We ran r²SCAN+rVV10 on the etch step Cl2(g) → Cl (on 1 Hf and 1 O) + Cl (on 2 Hf) (Cl2 breaking its Cl-Cl bond) on clean m-HfO2(001) (surface area of 1.06 nm² per cell) (remark: the saddle covers only a later part of the step; the saddle may be that of another motion; the surface is metastable, as it has a lower form) and found that its atomic charge of the reacting Hf atom at the transition state from Bader analysis is 2.65 e and its atomic charge of the reacting O atom at the transition state from Bader analysis is -0.93 e.